Simulation summary

Crystal	Space group	System	Method	Remark	ΔE_f (q = 0) at a hydrostatic volume change ΔV/V_0 = -1.5% [meV]	ΔE_f (q = 0) at a hydrostatic volume change ΔV/V_0 = +1.5% [meV]	E_form(ε_biax = -2%) − E_form(ε_biax = 0), (001) plane, q = 0 [meV]	E_form(ε_biax = +2%) − E_form(ε_biax = 0), (001) plane, q = 0 [meV]	E_form(ε = -1%) − E_form(ε = 0), uniaxial σ ∥ [100], q = 0, lowest-energy orientation [meV]	E_form(ε = +1%) − E_form(ε = 0), uniaxial σ ∥ [100], q = 0, lowest-energy orientation [meV]
α-Al2O3	R-3c	Mg on Al's site next to N on O's site, in its lowest form at each charge	DFT-HSE06	the supercell may bias an open shell's anisotropy; not checked against measurements	176	-176	321	-374	48	-80